Relaxed structures from a DFT study of interstitial P in Al4Sb3As (P-43m)

They can include metastable forms and reference structures, such as a clean host or a free molecule. Learned potentials proposed many of the starting structures, and made any amorphous part.

A periodic cell (Al24As6PSb18, net moment 1 μB), relaxed in HSE06:
49
Lattice="-6.0351 -6.0351 6.0351 -6.0351 6.0351 6.0351 -6.0351 0 -12.0703" pbc="T T T"
Sb -8.983 -0.026 -9.093
Al -10.561 -1.431 -7.464
Al -7.445 1.401 -7.502
Al -10.556 4.506 -7.368
As -6.027 -0.041 -6.079
Sb -8.986 -2.995 -6.015
As -12.029 -0.009 -6.005
Sb -8.949 2.933 -5.987
P -11.35 5.653 -5.309
Al -4.669 1.488 -4.687
Al -7.421 -1.454 -4.551
Al -13.495 -1.429 -4.542
Al -10.574 1.423 -4.55
Al -13.383 4.497 -4.514
Al -10.415 -4.463 -4.374
Sb -3.137 0.053 -3.164
Sb -12.052 -2.981 -2.958
Sb -9.006 -0.016 -2.994
Sb -15.077 -0.021 -2.914
Sb -12.004 2.918 -2.906
Al -10.583 -1.427 -1.405
Al -4.503 -1.438 -1.431
Al -13.473 1.393 -1.357
Al -7.45 1.459 -1.447
Al -10.548 4.559 -1.42
Sb -9.02 -2.996 0.024
As -5.993 0.013 -0.033
Sb -8.995 2.998 0.048
As -12.023 -0.019 0.083
Al -7.45 -1.389 1.426
Al -4.559 1.415 1.442
Al -13.496 -1.452 1.502
Al -10.571 1.447 1.5
Al -7.451 4.587 1.508
Sb -12.039 -3.01 3.04
Sb -5.964 -2.919 2.959
Sb -5.974 2.985 3.041
Sb -9.005 0.001 3.061
Sb -12.006 3.017 3.065
Sb -14.956 0.021 3.155
Al -7.749 -4.27 4.29
Al -10.626 -1.405 4.615
Al -7.439 1.45 4.622
Al -13.422 1.48 4.689
As -6.911 5.698 5.133
Sb -9.091 -2.939 6.09
As -12.032 0.005 6.119
Sb -9.007 2.993 6.092
Al -10.571 1.421 7.546

A periodic cell (Al24As6PSb18, charge -3), relaxed in HSE06:
49
Lattice="-6.0351 -6.0351 6.0351 -6.0351 6.0351 6.0351 -6.0351 0 -12.0703" pbc="T T T"
Al -7.443 1.371 -7.551
Sb -9.033 2.761 -6.054
Sb -9.045 -2.779 -6.041
As -5.992 0.003 -6.038
Al -10.467 -4.695 -4.722
Al -7.458 -1.36 -4.572
Al -4.614 1.511 -4.607
Al -10.644 1.407 -4.538
Sb -12.003 -3.077 -3.079
Sb -3.067 0.01 -3.096
Sb -9.03 0.005 -2.971
Sb -12.135 2.962 -2.96
Al -10.578 -1.485 -1.459
Al -4.611 -1.433 -1.503
Al -7.46 1.483 -1.454
Al -10.625 4.527 -1.4
Al -16.483 -1.342 -1.324
Al -13.682 1.325 -1.306
Sb -9.01 -2.975 0.05
P -15.106 -0.016 0.011
As -11.879 -0.007 0.019
As -6.028 0.014 -0.002
As -0.198 -0.003 -0.027
Sb -9.005 3.014 0.042
Al -13.694 -1.337 1.318
Al -4.604 1.499 1.447
Al -7.448 -1.431 1.499
Al -10.528 1.421 1.472
Al -7.452 4.585 1.472
Sb -3.04 0.001 2.946
Sb -6.013 -3.052 3.04
Sb -12.146 -2.948 2.953
Sb -12.09 2.985 2.998
Sb -9.003 0.01 3.083
Sb -5.967 3.089 3.082
Sb -15.09 0.008 3.236
Al -7.583 -4.616 4.557
Al -10.654 -1.446 4.555
Al -4.598 -1.36 4.561
Al -7.455 1.502 4.604
Al -13.519 1.45 4.675
Sb -9.096 -3.008 5.983
As -12.064 -0.001 6.04
As -6.055 0.01 6.033
Sb -9.093 3.049 5.985
Al -7.462 -1.506 7.423
Al -10.611 1.445 7.408
Al -7.522 4.545 7.481
Sb -9.035 -0.004 8.838

A periodic cell (Al24As6PSb18, charge -2, net moment 1 μB), relaxed in HSE06:
49
Lattice="-6.0351 -6.0351 6.0351 -6.0351 6.0351 6.0351 -6.0351 0 -12.0703" pbc="T T T"
Al -7.462 1.448 -7.525
Sb -9.047 -2.947 -6.036
As -12.046 0.008 -6.041
As -6.046 0.008 -6.036
Sb -9.046 2.935 -6.043
Al -10.539 -4.774 -4.653
Al -7.473 -1.428 -4.586
Al -10.632 1.457 -4.557
Al -4.627 1.496 -4.612
Sb -12.006 -3.059 -3.076
Sb -3.07 0.006 -3.097
Sb -9.025 0.008 -3.018
Sb -12.129 2.978 -2.968
Al -10.558 -1.478 -1.474
Al -4.607 -1.431 -1.496
Al -7.459 1.474 -1.466
Al -16.565 -1.265 -1.403
Al -13.6 1.26 -1.383
Al -10.65 4.528 -1.376
Sb -9.02 -2.981 0.045
P -15.097 -0.025 0.001
As -11.85 -0.002 0.015
As -6.031 0.013 -0.002
As -0.221 -0.001 -0.022
Sb -9.008 3.008 0.032
Al -13.609 -1.262 1.394
Al -1.508 -1.48 1.465
Al -7.455 -1.431 1.49
Al -10.514 1.433 1.483
Al -4.605 1.478 1.462
Al -7.459 4.586 1.459
Sb -6.024 -3.053 3.025
Sb -12.123 -2.954 2.965
Sb -3.041 0.006 3.009
Sb -12.079 2.984 3.007
Sb -8.999 0.005 3.087
Sb -5.984 3.08 3.067
Sb -15.096 0 3.267
Al -7.591 -4.603 4.547
Al -10.643 -1.45 4.569
Al -4.587 -1.432 4.58
Al -7.441 1.491 4.607
Al -13.51 1.463 4.681
Sb -9.093 -3.022 5.999
As -12.065 -0.004 6.036
Sb -9.083 3.05 5.986
Al -7.443 -1.505 7.402
Al -10.622 1.462 7.393
Sb -9.033 -0.006 8.801

A periodic cell (Al24As6PSb18, charge +3), relaxed in DD-RSH-CAM:
49
Lattice="-6.0351 -6.0351 6.0351 -6.0351 6.0351 6.0351 -6.0351 0 -12.0703" pbc="T T T"
Sb -8.956 -0.007 -9.034
Al -10.558 -1.474 -7.477
Al -7.163 1.452 -7.474
Sb -9.025 -3.02 -6.001
As -11.926 0.016 -6.038
As -5.878 -0.041 -6.006
Sb -8.939 3.036 -5.998
As -12.072 -5.859 -5.871
Al -13.212 -1.468 -4.555
Al -7.414 -1.449 -4.61
Al -10.55 1.452 -4.559
Al -4.494 1.459 -4.568
Al -13.427 4.568 -4.601
Al -10.643 -4.401 -4.392
P -12.05 -2.996 -2.986
Sb -9.03 -0.062 -3.046
Sb -14.986 0.025 -3.019
Sb -2.94 -0.012 -3
Sb -12.019 3.017 -2.995
Al -10.667 -1.561 -1.569
Al -4.518 -1.53 -1.519
Al -7.471 1.421 -1.497
Al -13.429 1.452 -1.364
Al -10.503 4.544 -1.438
Al -16.684 -1.235 -1.232
Sb -9.053 -3.041 -0.072
As -6.061 -0.125 -0.126
As -11.955 -0.033 -0.049
Sb -8.944 2.989 0.021
Al -4.644 1.278 1.273
Al -7.482 -1.506 1.397
Al -10.528 1.417 1.43
Al -7.417 4.659 1.383
Al -13.403 -1.348 1.461
Sb -12.029 -3.026 3.013
Sb -5.976 -3.007 2.995
Sb -15.07 0.025 3.01
Sb -8.967 -0.033 3.011
Sb -12.015 2.973 2.955
Sb -3.107 3.015 3.046
Sb -6.022 3.043 3.057
Al -7.408 -4.588 4.571
Al -10.6 -1.416 4.575
Al -7.44 1.373 4.642
Al -13.474 1.46 4.553
Sb -8.964 -2.977 6.033
As -12.007 0.038 6.003
Sb -8.973 3.016 6.038
Al -10.577 1.449 7.451

A periodic cell (Al24As6PSb18, charge +2, net moment 1 μB), relaxed in DD-RSH-CAM:
49
Lattice="-6.0351 -6.0351 6.0351 -6.0351 6.0351 6.0351 -6.0351 0 -12.0703" pbc="T T T"
Sb -8.975 0.015 -9.033
Sb -9.058 3.014 -9.006
Al -10.559 -1.45 -7.462
Al -7.12 1.518 -7.53
Sb -8.993 -3.014 -6.03
As -11.977 0.003 -6.028
As -5.877 -0.018 -6.033
Sb -8.967 3.042 -6.01
As -12.039 -5.847 -5.859
Al -7.399 -1.436 -4.63
Al -10.566 1.444 -4.585
Al -4.498 1.469 -4.573
Al -13.441 4.606 -4.602
Al -13.195 -1.532 -4.495
Al -10.569 -4.399 -4.398
Sb -9.002 -0.031 -3.065
P -11.888 -2.991 -2.984
Sb -15.006 -0.001 -3.002
Sb -2.959 0.017 -2.981
Sb -12.029 3.023 -3.021
Al -10.583 -1.556 -1.578
Al -4.526 -1.525 -1.51
Al -7.455 1.428 -1.493
Al -10.516 4.541 -1.455
Al -13.424 1.437 -1.397
Al -16.782 -1.313 -1.303
Sb -9.019 -3.045 -0.057
As -6.05 -0.115 -0.117
As -11.941 -0.048 -0.078
Sb -8.969 2.982 0.005
Al -4.723 1.351 1.349
Al -7.456 -1.506 1.409
Al -13.403 -1.368 1.426
Al -10.54 1.4 1.423
Al -7.478 4.648 1.405
Sb -12.015 2.974 2.947
Sb -12.03 -3.017 3.005
Sb -5.964 -3.009 3.02
Sb -8.99 -0.061 3.008
Sb -15.041 -0.003 3.004
Sb -6.137 3.033 3.05
Al -7.408 -4.578 4.605
Al -10.604 -1.433 4.596
Al -13.458 1.444 4.555
Al -7.495 1.381 4.641
As -12.021 0.019 6.028
Sb -8.981 -2.992 6.052
Sb -8.998 3.026 6.065
Al -10.579 1.434 7.473

A periodic cell (Al24As6PSb18, charge +1), relaxed in DD-RSH-CAM with forces of up to 0.12 eV/Å left:
49
Lattice="-6.0351 -6.0351 6.0351 -6.0351 6.0351 6.0351 -6.0351 0 -12.0703" pbc="T T T"
Sb -9.039 -0.022 -9.03
Al -7.522 1.566 -7.557
Al -10.629 -1.362 -7.415
As -5.856 0.314 -6.209
Sb -9.263 -3.274 -6.077
Sb -9.095 3.007 -6.016
Al -7.312 -0.946 -4.766
Al -10.653 1.455 -4.558
Al -10.752 -4.789 -4.526
Sb -12.065 -3.018 -3.102
Sb -9.048 -0.016 -3.023
Sb -3.034 -0.017 -3.034
Sb -12.12 2.993 -2.978
Sb -6.056 3.004 -2.968
Al -10.551 -1.593 -1.493
Al -4.641 -1.364 -1.439
Al -13.488 1.334 -1.433
Al -7.514 1.446 -1.411
Al -10.642 4.566 -1.445
As -12.014 -0.161 -0.057
Sb -8.941 -3.011 0.026
As -6.06 0.02 0.047
Sb -9.121 2.984 0.032
P -12.919 2.907 0.859
Al -13.491 -1.518 1.425
Al -10.645 1.332 1.423
Al -10.546 -4.464 1.492
Al -7.416 -1.465 1.523
Al -4.594 1.437 1.495
Al -7.516 4.496 1.494
Sb -15.068 -0.085 2.999
Sb -9.058 -0.069 3.036
Sb -5.993 -3.047 3.133
Sb -6.067 2.966 3.061
Sb -12.039 2.768 3.228
Al -7.517 -4.634 4.623
Al -10.626 -1.487 4.629
Al -7.551 1.434 4.598
Al -4.616 4.552 4.586
Al -13.584 1.249 4.72
Sb -9.179 2.983 6.014
As -6.128 5.913 6.037
Sb -9.068 -3.062 6.058
As -12.072 -0.102 6.134
As -6.08 0.036 6.062
Al -7.502 -1.46 7.446
Al -10.65 1.404 7.543
Al -7.571 4.487 7.488
Sb -9.056 -0.064 9.05

A periodic cell (Al24As6PSb18, charge -1), relaxed in DD-RSH-CAM:
49
Lattice="-6.0351 -6.0351 6.0351 -6.0351 6.0351 6.0351 -6.0351 0 -12.0703" pbc="T T T"
Sb -8.971 -0.022 -9.117
Al -10.556 -1.416 -7.48
Al -7.452 1.399 -7.498
Al -10.649 4.604 -7.346
As -6.012 -0.044 -6.09
Sb -8.977 -2.979 -6.029
As -12.033 -0.007 -6.011
Sb -8.998 2.949 -6.047
P -11.238 5.652 -5.222
Al -4.655 1.469 -4.673
Al -7.417 -1.443 -4.564
Al -10.577 1.438 -4.558
Al -13.356 4.607 -4.625
Al -13.507 -1.419 -4.541
Al -10.396 -4.442 -4.369
Sb -3.112 0.04 -3.137
Sb -12.058 -2.976 -2.958
Sb -9.01 -0.018 -2.996
Sb -12.059 2.943 -2.967
Sb -15.09 -0.022 -2.905
Al -10.569 4.538 -1.46
Al -4.477 -1.473 -1.419
Al -10.595 -1.424 -1.404
Al -13.465 1.4 -1.377
Al -7.452 1.456 -1.446
As -5.993 -0.012 -0.056
Sb -9.023 -3 0.025
Sb -9.007 3.003 0.039
As -12.039 -0.026 0.084
Al -7.447 -1.393 1.426
Al -4.575 1.395 1.43
Al -13.535 -1.476 1.476
Al -10.586 1.446 1.488
Al -7.446 4.55 1.537
Sb -12.048 -3.009 3.029
Sb -5.967 -2.926 2.963
Sb -9.024 -0.007 3.048
Sb -5.946 2.955 3.046
Sb -12.012 3.021 3.062
Sb -14.943 0.02 3.164
Al -7.71 -4.3 4.341
Al -10.635 -1.41 4.619
Al -7.455 1.449 4.614
Al -13.411 1.471 4.702
As -6.875 5.698 5.177
Sb -9.099 -2.942 6.093
As -12.049 -0.021 6.135
Sb -9.009 2.962 6.13
Al -10.583 1.398 7.545

A periodic cell (Al24As6PSb18, net moment 1 μB), relaxed in DD-RSH-CAM with forces of up to 0.15 eV/Å left:
49
Lattice="-6.0351 -6.0351 6.0351 -6.0351 6.0351 6.0351 -6.0351 0 -12.0703" pbc="T T T"
Sb -8.984 -0.025 -9.096
Al -10.56 -1.424 -7.463
Al -7.447 1.396 -7.503
Al -10.559 4.516 -7.365
As -6.022 -0.045 -6.085
Sb -8.985 -2.993 -6.021
As -12.028 0.001 -6.005
Sb -8.953 2.932 -5.995
P -11.341 5.659 -5.301
Al -4.675 1.492 -4.691
Al -7.421 -1.452 -4.557
Al -13.492 -1.423 -4.544
Al -10.568 1.422 -4.547
Al -13.382 4.504 -4.521
Al -10.413 -4.457 -4.372
Sb -3.142 0.055 -3.17
Sb -12.06 -2.982 -2.958
Sb -9.001 -0.022 -2.991
Sb -15.072 -0.022 -2.914
Sb -12.013 2.915 -2.914
Al -10.587 -1.426 -1.407
Al -4.5 -1.443 -1.432
Al -13.471 1.39 -1.355
Al -7.45 1.462 -1.449
Al -10.549 4.552 -1.427
Sb -9.022 -2.99 0.025
As -5.994 0.009 -0.04
Sb -8.992 3.002 0.047
As -12.025 -0.023 0.089
Al -7.446 -1.391 1.429
Al -4.561 1.409 1.437
Al -13.503 -1.454 1.503
Al -10.573 1.451 1.497
Al -7.451 4.581 1.514
Sb -12.037 -3.002 3.042
Sb -5.958 -2.923 2.966
Sb -5.963 2.98 3.043
Sb -9.011 -0.001 3.053
Sb -12.009 3.023 3.061
Sb -14.952 0.025 3.162
Al -7.746 -4.274 4.295
Al -10.623 -1.405 4.62
Al -7.444 1.45 4.616
Al -13.419 1.487 4.693
As -6.91 5.7 5.138
Sb -9.087 -2.941 6.098
As -12.039 0 6.121
Sb -9.011 2.983 6.102
Al -10.576 1.412 7.55

A periodic cell (Al24As6PSb18, charge -3), relaxed in DD-RSH-CAM:
49
Lattice="-6.0351 -6.0351 6.0351 -6.0351 6.0351 6.0351 -6.0351 0 -12.0703" pbc="T T T"
Al -7.442 1.37 -7.55
Sb -9.033 2.761 -6.054
Sb -9.045 -2.779 -6.041
As -5.992 0.003 -6.038
Al -10.468 -4.696 -4.723
Al -7.457 -1.359 -4.573
Al -4.614 1.511 -4.608
Al -10.644 1.406 -4.538
Sb -12.003 -3.077 -3.079
Sb -3.067 0.01 -3.096
Sb -9.03 0.005 -2.971
Sb -12.135 2.962 -2.96
Al -10.579 -1.484 -1.458
Al -4.611 -1.432 -1.502
Al -7.459 1.482 -1.453
Al -10.626 4.527 -1.399
Al -16.484 -1.342 -1.323
Al -13.681 1.324 -1.305
Sb -9.01 -2.975 0.05
P -15.106 -0.016 0.011
As -11.879 -0.007 0.019
As -6.028 0.014 -0.002
As -0.198 -0.003 -0.027
Sb -9.005 3.014 0.042
Al -13.694 -1.336 1.317
Al -4.605 1.498 1.446
Al -7.447 -1.431 1.499
Al -10.528 1.42 1.471
Al -7.451 4.586 1.471
Sb -3.04 0.001 2.946
Sb -6.013 -3.052 3.04
Sb -12.146 -2.948 2.953
Sb -12.09 2.985 2.998
Sb -9.003 0.01 3.083
Sb -5.967 3.089 3.082
Sb -15.09 0.008 3.236
Al -7.582 -4.617 4.558
Al -10.655 -1.445 4.555
Al -4.599 -1.359 4.562
Al -7.454 1.501 4.604
Al -13.519 1.449 4.676
Sb -9.096 -3.008 5.983
As -12.064 -0.001 6.04
As -6.055 0.01 6.033
Sb -9.093 3.049 5.985
Al -7.461 -1.505 7.422
Al -10.612 1.444 7.408
Al -7.521 4.546 7.48
Sb -9.035 -0.004 8.838

A periodic cell (Al24As6PSb18, charge -2, net moment 1 μB), relaxed in DD-RSH-CAM:
49
Lattice="-6.0351 -6.0351 6.0351 -6.0351 6.0351 6.0351 -6.0351 0 -12.0703" pbc="T T T"
Al -7.455 1.448 -7.529
Sb -9.048 -2.954 -6.035
As -12.043 0.01 -6.036
As -6.046 0.008 -6.041
Sb -9.042 2.936 -6.047
Al -10.545 -4.775 -4.654
Al -7.469 -1.427 -4.588
Al -10.636 1.464 -4.555
Al -4.633 1.5 -4.617
Sb -11.996 -3.059 -3.081
Sb -3.075 0.005 -3.108
Sb -9.028 0.009 -3.023
Sb -12.142 2.975 -2.962
Al -10.559 -1.476 -1.472
Al -4.611 -1.427 -1.5
Al -7.456 1.468 -1.464
Al -16.571 -1.27 -1.4
Al -13.596 1.257 -1.378
Al -10.651 4.525 -1.377
P -15.099 -0.028 0.003
As -11.85 0.001 0.019
As -6.03 0.011 -0.002
As -0.222 0.001 -0.025
Sb -9.003 3.011 0.029
Sb -9.019 -2.974 0.051
Al -13.604 -1.266 1.392
Al -1.506 -1.48 1.461
Al -7.449 -1.427 1.495
Al -10.505 1.431 1.485
Al -4.608 1.475 1.462
Al -7.455 4.588 1.46
Sb -6.025 -3.06 3.03
Sb -12.134 -2.952 2.962
Sb -3.038 0.004 3.009
Sb -12.08 2.977 3.003
Sb -8.994 0.003 3.095
Sb -5.977 3.083 3.071
Sb -15.093 0.003 3.261
Al -7.601 -4.607 4.546
Al -10.647 -1.447 4.568
Al -4.59 -1.432 4.581
Al -7.436 1.493 4.613
Al -13.507 1.466 4.688
Sb -9.098 -3.02 6.001
As -12.064 -0.005 6.037
Sb -9.084 3.054 5.981
Al -7.441 -1.507 7.4
Al -10.624 1.464 7.389
Sb -9.035 -0.004 8.807

A periodic cell (Al24As6PSb18, net moment 1 μB), relaxed in HSE06 with forces of up to 0.12 eV/Å left:
49
Lattice="-6.0351 -6.0351 6.0351 -6.0351 6.0351 6.0351 -6.0351 0 -12.0703" pbc="T T T"
Al -7.546 1.33 -7.564
P -6.738 -0.72 -6.418
As -5.156 0.926 -6.363
Sb -9.041 2.925 -6.058
Sb -9.191 -3.17 -6.026
Al -10.655 1.371 -4.662
Al -10.718 -4.699 -4.551
Al -7.694 -1.67 -4.482
Sb -12.121 2.889 -3.108
Sb -12.129 -3.043 -3.039
Sb -9.128 -0.023 -3.013
Sb -2.985 -0.045 -2.942
Al -13.564 1.407 -1.454
Al -7.559 1.454 -1.457
Al -10.756 4.5 -1.526
Al -10.667 -1.496 -1.431
Al -4.649 -1.457 -1.447
Sb -8.915 -2.861 0.029
As -12.101 -0.022 -0.008
As -6.035 0.077 -0.037
Sb -9.147 3.027 -0.012
Al -13.556 -1.475 1.41
Al -10.659 1.418 1.441
Al -4.609 1.495 1.397
Al -7.532 4.56 1.438
Al -7.387 -1.334 1.486
Al -10.34 -4.27 1.761
Sb -3.115 -0.04 2.924
Sb -6.069 -3.03 3.029
Sb -15.123 -0.067 3.025
Sb -9.089 -0.013 3.021
Sb -12.107 2.949 3.047
Sb -6.069 3.004 3
Sb -12.142 -2.94 3.094
Al -7.464 -4.624 4.633
Al -4.596 -1.495 4.576
Al -10.647 -1.42 4.639
Al -13.575 1.409 4.628
Al -7.531 1.452 4.564
Al -4.59 4.521 4.589
Sb -9.041 -3.006 6.021
As -6.069 -0.03 5.959
Sb -9.126 2.985 6.02
As -6.074 5.937 6.05
As -12.111 -0.007 6.081
Al -7.493 -1.435 7.461
Al -10.661 1.439 7.509
Al -7.549 4.513 7.467
Sb -9.093 -0.037 9.044

A periodic cell (Al24As6PSb18, net moment 1 μB), relaxed in DD-RSH-CAM with forces of up to 0.13 eV/Å left:
49
Lattice="-6.0351 -6.0351 6.0351 -6.0351 6.0351 6.0351 -6.0351 0 -12.0703" pbc="T T T"
Al -7.543 1.329 -7.558
P -6.748 -0.729 -6.422
As -5.16 0.919 -6.368
Sb -9.042 2.926 -6.058
Sb -9.191 -3.17 -6.025
Al -10.656 1.37 -4.663
Al -10.721 -4.7 -4.55
Al -7.693 -1.669 -4.48
Sb -12.118 2.893 -3.107
Sb -12.133 -3.043 -3.039
Sb -9.129 -0.022 -3.012
Sb -2.985 -0.047 -2.944
Al -13.562 1.41 -1.453
Al -7.56 1.455 -1.456
Al -10.755 4.507 -1.522
Al -10.668 -1.498 -1.432
Al -4.651 -1.455 -1.446
Sb -8.918 -2.865 0.027
As -12.101 -0.022 -0.011
As -6.036 0.078 -0.037
Sb -9.148 3.029 -0.011
Al -13.554 -1.475 1.406
Al -10.661 1.417 1.439
Al -4.609 1.495 1.396
Al -7.53 4.561 1.436
Al -7.388 -1.335 1.485
Al -10.345 -4.275 1.757
Sb -3.113 -0.037 2.924
Sb -6.07 -3.03 3.03
Sb -15.122 -0.069 3.022
Sb -9.09 -0.013 3.021
Sb -12.106 2.949 3.049
Sb -6.069 3.003 3
Sb -12.143 -2.941 3.093
Al -7.464 -4.626 4.633
Al -4.594 -1.494 4.576
Al -10.648 -1.421 4.64
Al -13.576 1.407 4.627
Al -7.53 1.451 4.565
Al -4.591 4.521 4.59
Sb -9.038 -3.006 6.021
As -6.068 -0.03 5.958
Sb -9.127 2.983 6.02
As -12.11 -0.006 6.079
As -6.074 5.936 6.05
Al -7.493 -1.432 7.46
Al -10.662 1.438 7.51
Al -7.548 4.513 7.466
Sb -9.092 -0.036 9.046

A periodic cell (Al24As6PSb18, charge +2, atomic moments summing to 0.4 μB), relaxed in r2SCAN+rVV10:
49
Lattice="-6.0351 -6.0351 6.0351 -6.0351 6.0351 6.0351 -6.0351 0 -12.0703" pbc="T T T"
Al -7.367 -1.33 -10.731
Sb -9.062 0.007 -8.973
Al -7.436 1.431 -7.388
Al -10.641 4.584 -7.418
Al -10.544 -1.534 -7.148
As -11.932 -5.887 -6.015
Sb -9.064 3.008 -5.99
As -6.1 -0.054 -5.929
As -12.067 0.002 -5.933
P -9.035 -2.996 -5.84
Al -10.468 -4.422 -4.556
Al -7.602 -1.56 -4.557
Al -13.492 -1.453 -4.515
Al -10.619 1.432 -4.515
Al -4.605 1.424 -4.539
Sb -12.055 -3.017 -2.954
Sb -6.07 -3.038 -2.987
Sb -9.074 -0.034 -2.965
Sb -2.994 0.001 -2.992
Sb -6.042 2.977 -2.976
Sb -15.083 0.006 -2.94
Sb -12.069 3.028 -2.919
Al -4.641 -1.405 -1.484
Al -10.649 -1.433 -1.362
Al -7.5 1.438 -1.419
Al -10.642 4.657 -1.355
Al -13.589 1.52 -1.101
As -6.046 -0.003 0.02
Sb -9.098 2.993 0.018
Sb -9.071 -3.037 0.05
As -12.085 -0.018 0.133
Al -7.493 -1.425 1.442
Al -13.534 -1.485 1.534
Al -10.617 1.438 1.525
Al -4.621 1.428 1.465
Al -7.521 4.533 1.473
Sb -3.027 -3.006 3.019
Sb -15.11 0.004 3.042
Sb -6.055 -2.991 3.07
Sb -9.05 -0.044 3.071
Sb -6.022 3.019 3.052
Al -7.482 -4.599 4.645
Al -10.622 -1.513 4.618
Al -13.548 1.435 4.617
Al -7.425 1.382 4.581
Sb -9.035 3.03 5.915
As -12.144 -0.095 6.005
Sb -9.035 -3.024 6.115
Al -10.715 1.363 7.352
